{"formula": "amorphous multicomponent oxide with In, Ga and Zn cations in a mole ratio of 2:1:2", "case": "O atom (bonded to 1 In, 1 Ga and 1 Zn at 1.83 to 2.14 Å), melt-quench model no. 2, without defects", "xc": "LAK on r2SCAN geometries", "remark": "such values missed their lab check; a learned potential made the glass", "quadrupole coupling C_Q of ¹⁷O [MHz]": -3.21}
{"formula": "HfO2", "sg": "Pca21", "case": "vacancy of Hf, net spin 1 μB at charge -3 and 0 μB at charge -4, in a metastable form at charge -4", "xc": "DD-r2SCAN", "remark": "one charge is never the lowest (negative U); from an extrapolated curve; such barriers missed their lab check, and real ones can be far lower", "classical capture barrier from the configuration-coordinate curves (hole capture at charge -4) [eV]": 0.18}
{"formula": "an isolated pair of neutral In and Pt atoms", "case": "lowest electronic state found, relative to the separate atoms", "xc": "scalar-relativistic PBE0", "remark": "not checked against measurements; lacks spin-orbit coupling, which matters here", "interaction energy (1.8 Å apart) [eV]": 5.511, "interaction energy (2 Å apart) [eV]": -0.304, "interaction energy (2.2 Å apart) [eV]": -2.458}
{"formula": "the reaction Al(Me-amd)(CH3)* → Al(Me-amd)* + CH3* on Rh(111)", "case": "Me-amd: N,N'-dimethylacetamidinate", "xc": "harmonic transition-state theory on rev-vdW-DF2", "remark": "this method missed its lab check on barriers; no saddle, as the path falls straight to the products", "log10 of the forward rate constant in s⁻¹ (200 °C)": 7.9, "log10 of the forward rate constant in s⁻¹ (300 °C)": 9.2, "log10 of the forward rate constant in s⁻¹ (400 °C)": 10.2, "log10 of the backward rate constant in s⁻¹ (300 °C, per site at unit coverages)": 9.6}
{"formula": "hydroxyl-covered (0001) face of alpha-Al2O3 bearing 15.3 bridged OH groups per square nanometre", "case": "C atom (in C3H7Cl2Si; bonded to 3 H and C) of the adsorbed product of the step O-H* + Si(nPr)Cl3 → O-Si(nPr)Cl2* + HCl, adsorbate coverage of 0.73 per nm²", "xc": "HSE06 ΔSCF on r2SCAN+rVV10 geometries", "remark": "its lab check passed, but had no case like this; the product may have lower forms", "core-level C 1s binding energy (from the vacuum level of the adsorbate-free surface, calibrated to one measured line) [eV]": 289.05}
{"formula": "pair of neighboring Se vacancies in the same atomic plane of a freestanding GaSe monolayer", "xc": "HSE06 hybrid DFT", "remark": "such values missed their lab check", "transition level above valence band (0/-1) [eV]": 1.70, "transition level below conduction band (0/-1) [eV]": 1.15, "transition level relative to the vacuum level (0/-1) [eV]": -4.61, "transition level above valence band (-1/-2) [eV]": 2.56, "transition level below conduction band (-1/-2) [eV]": 0.29, "transition level relative to the vacuum level (-1/-2) [eV]": -3.75}
{"formula": "tetragonal (P42/nmc) Hf0.5Zr0.5O2 with uncompensated vacancies on 1.56% of the O sites", "case": "stress-free, one quasi-random Hf16Zr16O63 cell", "xc": "HSE06 on r2SCAN+rVV10 geometries", "remark": "the same calculation in r2SCAN+rVV10 missed its lab check", "energy relative to the polar Pca21 phase [meV per formula unit]": 51.2}
{"formula": "Zn at the Sn site of monolayer SnSe in its puckered, phosphorene-type phase (free-standing)", "xc": "r2SCAN+rVV10", "most stable charge with Fermi level in mid gap [e]": 0.00}
{"formula": "c-indium(III) oxide", "case": "P_In, Wyckoff position 24d, 6 O neighbors, mean distance 2.19 Å, chemical potentials referenced to the elemental phases (Δμ_i = 0)", "xc": "HSE06 hybrid DFT", "remark": "not checked against measurements", "formation energy with Fermi level in mid gap [eV]": -2.82, "most stable charge with Fermi level in mid gap [e]": 2, "formation energy with Fermi level at valence band top (charge +2) [eV]": -5.43}
{"formula": "OH-terminated amorphous SiO2 (4.1 OH nm⁻²)", "case": "C atom (in C6H15O3Si; bonded to 3 H and C; one of 3 alike) of the adsorbed product of the step O-H* + Si(OEt)4 → O-Si(OEt)3* + EtOH, adsorbate coverage of 0.69 per nm²", "xc": "PBEsol ΔSCF on r2SCAN+rVV10 geometries", "remark": "not checked against measurements; one small patch, and a learned potential made the glass; the surface is metastable, as it has a lower form; the product may have lower forms", "core-level C 1s binding-energy shift (relative to C bonded to 3 H and C in gaseous Si(OEt)4) [eV]": -0.17}
{"formula": "BBB adsorbed on Al-terminated Al3Ta(110)", "xc": "optB88-vdW//rev-vdW-DF2", "remark": "the same calculation in rev-vdW-DF2 missed its lab check", "formation energy (against BH3(g) and H2(g)) [eV]": -0.72}
{"formula": "titanium diboride", "sg": "P6/mmm", "case": "molybdenum diffusing by the vacancy mechanism, Ti sublattice, paired with V_Ti, rich limits at the elemental references or the onset of spontaneous vacancy formation, other compounds not considered", "xc": "optB86b-vdW on r2SCAN geometries", "remark": "the same calculation in r2SCAN missed its lab check; may not be converged with the cell's size; diffusion in real samples may be far faster", "activation energy of diffusion with equilibrium vacancies (Ti-rich) [eV]": 11.95, "activation energy of diffusion with equilibrium vacancies (B-rich) [eV]": 8.66}
{"formula": "beta-silicon nitride", "sg": "P63/m", "case": "O_i, uncharged defects, concentration 1×10^20 cm^-3", "xc": "PBEsol (partly with r2SCAN force constants) + T-matrix and Boltzmann transport", "remark": "the same calculation in r2SCAN missed its lab check; this method makes the pure crystal's conductivity far too high", "mean phonon-defect scattering rate (2 THz) [ns⁻¹]": 0.24, "mean phonon-defect scattering rate (3 THz) [ns⁻¹]": 2.7, "mean phonon-defect scattering rate (4 THz) [ns⁻¹]": 4.8, "mean phonon-defect scattering rate (6 THz) [ns⁻¹]": 63, "mean phonon-defect scattering rate (8 THz) [ns⁻¹]": 84, "mean phonon-defect scattering rate (12 THz) [ns⁻¹]": 72}
{"formula": "hexagonal gallium nitride", "case": "nearest-neighbor V_Ga–F_N pair, charge +1, spin 1, about Cs symmetry, nucleus: Ga with 4 N at 1.88 to 1.99 Å, 3.29 Å from the atom with the most spin, mean of 2 alike", "xc": "HSE06 hybrid DFT", "remark": "the ground state is unsure; the isotropic part lacks core polarization", "principal ⁶⁹Ga hyperfine value (smallest in size) [MHz]": -9.52, "principal ⁶⁹Ga hyperfine value (middle in size) [MHz]": -10.1, "principal ⁶⁹Ga hyperfine value (largest in size) [MHz]": -10.5}
{"formula": "gas-phase oxidative addition MoCp2 + SiH2Cl2 → MoH(SiHCl2)Cp2", "xc": "PW6B95-D3(BJ)//ωB97X-D3(BJ)", "remark": "the same calculation in ωB97M-V missed its lab check on activation energies", "activation enthalpy at 298 K (from separated reactants, triplet path) [kJ/mol]": -9.3}
{"formula": "gas-phase dissociation MoCp(CO)2(NO)⁺ → MoCp(CO)2 + NO⁺", "xc": "ωB97M-V//ωB97X-D3(BJ)", "remark": "not checked against measurements; far from the other functionals; the double hybrid and the other functionals disagree", "dissociation energy at 0 K [eV]": 5.04}